## monoclinic Al2Ga4N3P3 (P2, No. 3), neutral vacancy on the aluminum sublattice (VAl) (site 2 of 2), 24-atom simulation cell, with respect to the elemental phases
r²SCAN+rVV10 results
ΔE_f: 3.8 eV

## triclinic Pt3Mg5 (P-1, No. 2), neutral vacancy on the platinum sublattice (VPt) (8-fold site), 32-atom simulation cell, Pt-rich chemical potentials
DFT-r2SCAN results
remark: doubtful: it includes the strain energy of another functional's geometry
ΔE_f: 1.9 eV

## monoclinic SnGe3C (Cm, No. 8)
PET-OMAD-S (machine-learned potential) results
polycrystalline transverse sound velocity: 2.594 km/s
Debye temperature (elastic): 319.7 K

## CrCuAl (P4/nmm), (101) surface, 8.3 Å film
DFT-PBEsol results
work function: 4.1 eV

## tetragonal Pd3FeTi4 (P4/mmm, No. 123), (110) surface plane, 4.0 Å thick
DFT (LDA) results
work function: 3.9 eV

## monoclinic TiVLiSe4 (Cm, No. 8)
DFT-HSE06 results
theoretical band-gap energy: 0.0 eV

## rhombohedral TlRbI2 (R-3m, No. 166)
mBEEF results
theoretical largest energy gap near the Fermi level: 3.770 eV
theoretical energy gap between occupied and unoccupied states: 3.770 eV

## trigonal Al2Si2P3Br3 (P31m, No. 157), isolated sheet, number of layers: 2
rev-vdW-DF2 results
cleaving energy: 0.3 J/m²

## monoclinic Ta4CN (C2/m, No. 12)
DFT-r2SCAN results
D(E) averaged from about 0.4 eV below to about 0.4 eV above E_F: 0.372 states/eV per atom

## tetragonal CrTa2 (I4/mmm, No. 139)
PBEsol+DMFT results
theoretical band-gap energy: 0.0 eV

## tetragonal TaCrSr2O6 (I4/m, No. 87), neutral vacancy on the strontium sublattice (VSr), 30-atom simulation cell, with respect to the elemental phases
r²SCAN+rVV10 results
remark: not the ground state; doubtful: it includes the strain energy of another functional's geometry
ΔE_f: 7.9 eV

## Zn6TeSe5 (C2)
DFT-r2SCAN results
mean atomic volume: 21 Å³/atom

## orthorhombic GaZn2Y9 (Cmmm, No. 65)
AM05 results
remark: doubtful: it includes the strain energy of another functional's geometry
E_mix (ref. Y3Zn and Y3Ga, both P4/mmm): -1.317 meV per atom

## BiSeI (P21/m), sheet, 1 layer
rVV10 results
ionization potential (IP): 6.2 eV
measured: BiSeI (Pnma): ionisation energy 6.3 eV (approximate; BiOI contamination observed on sample surface)

## rhombohedral Al3Cu2Ni2 (R3m, No. 160)
PET-OMat-S (machine-learned potential) results
VRH shear modulus G: 47.41 GPa
E_VRH: 125.9 GPa
elastic constant C11: 171.4 GPa
elastic constant C12: 94.52 GPa
elastic constant C13: 81.90 GPa
elastic constant C33: 248.3 GPa

## monoclinic YK2SbTe4 (P2/m, No. 10), neutral vacancy on the yttrium sublattice (VY), supercell of 32 atoms
r²SCAN+rVV10 results
remark: doubtful: the moment doesn't fit the electron count, so bands are partly filled on this k-mesh
total magnetic moment per cell: 2.85 μ_B
maximum local spin moment: 0.184 μ_B

## hexagonal Al2GaLa2Ge (P-6m2, No. 187), (11-20) surface plane, 8.6 Å thick
DFT-r2SCAN results
avg. NN distance r_NN: 2.756 angstrom
slab thickness between the outermost nuclei: 6.965 angstrom
minimum interatomic distance: 2.465 angstrom

## tetragonal Co3Ir4Ru (P4/mmm, No. 123), (110) surface plane, 3.7 Å thick
r²SCAN+rVV10 results
D(E) averaged from about 0.2 eV below to about 0.2 eV above E_F: 0.849 states/eV per atom
spin polarisation near the Fermi level: 5.16 %
maximum local spin moment: 2.133 μ_B

## monoclinic ordered Hf0.125Ti0.875N (C2/m, No. 12)
DFT-r2SCAN results
formation energy: -2.0 eV/atom

## tetragonal germanium telluride (P4/m, No. 83)
rev-vdW-DF2 results
theoretical energy gap between occupied and unoccupied states: 0.000 eV

## rhombohedral In2Zn3Se6 (R3, No. 146), antimony at the selenium position (SbSe) (site 1 of 4), site fraction 1/18
LAK results
remark: doubtful: it includes the strain energy of another functional's geometry
energy of substitution: 2.5 eV

## monoclinic ordered Cd0.6Zn0.4S (C2, No. 5), (100) surface plane, 4.5 Å thick
DFT-HSE06 results
theoretical minimum vertical band gap: 3.300 eV

## orthorhombic ScTe3 (Cmcm, No. 63), isolated sheet, 1 ML
rVV10 results
D(E) averaged from about 0.2 eV below to about 0.2 eV above E_F: 0.302 states/eV per atom

## SnHfSc, (100) thin film, ~8 Å thick ({110} of the parent tetragonal lattice), outermost Sc replaced by Zr
HSE12 results
work function: 4.0 eV

## monoclinic AlAg (C2/m, No. 12)
DFT-PBEsol results
D(E) averaged from about 0.4 eV below to about 0.4 eV above E_F: 0.261 states/eV per atom

## tetragonal HfSc4Mg3 (P4/mmm, No. 123), (110) surface plane, 4.5 Å thick
DFT-PBEsol results
D(E) averaged from about 0.2 eV below to about 0.2 eV above E_F: 1.326 states/eV per atom

## orthorhombic Cu2MgSiS4 (Pmn21, No. 31), strontium at the magnesium position (SrMg), site fraction 1/4
DFT-r2SCAN results
unit cell dimension a: 7.766 angstrom
b: 6.349 angstrom
unit-cell edge length c: 6.182 angstrom
avg. dopant–NN distance (4 neighbors): 2.852 angstrom
relative change in mean atomic volume: 2.506 %

## NaSnF2Cl (P21/m)
DFT-PBEsol results
Debye temperature (elastic): 195.8 K

## tetragonal GaAgPd2 (P4/mmm, No. 123)
DFT-r2SCAN results
unit cell dimension a: 2.937 angstrom
unit-cell edge length c: 7.048 angstrom
ρ_calc: 10.66 g cm⁻³
avg. NN distance r_NN: 2.657 angstrom
minimum interatomic distance: 2.585 angstrom

## orthorhombic ordered ZrIn0.5Al0.5 (Pmmm, No. 47), (110) surface plane, 5.0 Å thick
DFT-r2SCAN results
work function: 4.2 eV

## cubic Sc6Si2C (Fm-3m, No. 225), (111) surface plane, 5.0 Å thick
DFT-r2SCAN results
theoretical band-gap energy: 0.0 eV

## orthorhombic NbZrSi (Pnma, No. 62), (010) surface plane, 5.4 Å thick
MS-PBEl results
remark: doubtful: it includes the strain energy of another functional's geometry
surface energy: 2.4 J/m²